Computed values

As_Si at the Si core of the basal-plane 90° Shockley partial dislocation in silicon carbide (No. 186) (4H polytype, Burgers vector 1/3⟨1-100⟩, line along ⟨11-20⟩, glide plane (0001), core structure: glide set, with the single-period reconstruction, one defect per 12.3 Å of line) was studied in r2SCAN meta-GGA (remark: this method missed its lab check in Si), where its binding energy to the dislocation (positive if they attract, Fermi level 0.51 eV above the valence band) equals 0.89 eV and its binding energy to the dislocation (positive if they attract, Fermi level 2.07 eV above the valence band) equals 2.05 eV.